{"formula": "palladium monosilicide (PdSi)", "sg": "Pnma", "case": "antisite palladium on the silicon sublattice (Pd_Si)", "xc": "r²SCAN + dilute-defect thermodynamics", "remark": "not checked against measurements", "effective formation energy at low temperature (stoichiometric crystal) [eV]": 1.67}
{"formula": "the gas-phase dissociative electron attachment e⁻ + InH(OH)2 → InH(OH) + OH⁻", "xc": "ωB97M-V//ωB97X-D3(BJ)", "remark": "not checked against measurements", "thermochemical threshold energy at 0 K [eV]": 2.05}
{"formula": "CCCHCCC(a) → CHCCC(a) + C2(a) on the molybdenum (321) surface", "xc": "optB88-vdW//rev-vdW-DF2", "remark": "not checked against measurements", "reaction energy (each species adsorbed separately) [eV]": -0.49}
{"formula": "underdense amorphous InGaZnO4 of density 4.75 g/cm³", "case": "24 Ga atoms, defect-free, melt-quenched sample 2", "xc": "r²SCAN", "remark": "not checked against measurements; a learned potential made the glass", "standard deviation over atoms of the initial-state Ga 1s shift [eV]": 0.29, "lowest initial-state Ga 1s binding-energy shift (relative to their mean) [eV]": -0.54, "highest initial-state Ga 1s binding-energy shift (relative to their mean) [eV]": 0.66}